We ran HSE06 on a Si dangling bond (backed by three O) with added H near the interface of SiO2 on Si(001) (depth in a-SiO$_{2}$ = 3.1 Å, relative to interface 1) (remark: one site in one model; shallow levels aren't counted; a lower structure may be missing) and found that its equilibrium charge state for any Fermi level position in the Si gap is 0.00 e.